Simulation summary

Crystal & Space group & System & Method & Remark & Workfunction [eV] \\
\hline
(001)-oriented VSiO$_{3}$ surface & C2/c & t$_{film}$ = 5.0 Å & GGA-PBEsol & not the ground state & 4.68 \\